* C diffusion along the Σ3 (110) twist grain boundary in bcc Mo: PBEsol (remark: the same calculation in r2SCAN missed its lab check) energy penalty for substitutional occupancy by C relative to its most stable state there 1.92 eV, energy of interstitial C above the most favourable C configuration there 0.00 eV
* C diffusion along the coincidence-site-lattice interface between Ru(0001) and N-terminated TiN(111), matched at 16:13 surface cells, rotated by 13.9°, TiN strained by 0.3% and 0.3%: RPBE (remark: the same calculation in r2SCAN missed its lab check; an idealized interface) energy penalty for substitutional occupancy by C relative to its most stable state there 0.01 eV, energy of interstitial C above the most favourable C configuration there 0.00 eV